ordered Cd0.5Zn0.5O (space group P4/mmm) by revPBE (remark: doubtful) → density of states within about 0.2 eV of the Fermi level 0.040 states/eV per atom